Simulation summary

Within LDA, Nb3Mo5 (Amm2) is found to have a D(E) averaged from about 0.2 eV below to about 0.2 eV above EF of 0.572 states/eV per atom.
Within GFN1-xTB (tight binding), CGe6Sn (P3m1, #156) is found to have a D(E) averaged from about 0.2 eV below to about 0.2 eV above EF of 0.287 states/eV per atom.